Calculated properties

According to optB86b-vdW, a two-layer H-WTe2 slab with parallel orientation and AbA-BcB stacking order (stacking order: bottom → top, anions: uppercase) (remark: not checked against measurements; sensitive to the choice of valence shells) has an interlayer spacing between the facing atomic planes of 3.471 Å.